β-Si3N4(0001) with 6.0 NH2 and 6.0 NH per nm², band of the antisymmetric N-H stretch of weakly hydrogen-bonded NH2 bonded to Si (2 modes per cell) at the reacting site before the step N-H* + SiMe2(NMe2)2 → N-SiMe(NMe2)2* + CH4, 1.5 nm² cell; r²SCAN+rVV10 (remark: not checked against measurements); infrared intensity (per cell, field normal to the surface): 7.3 km/mol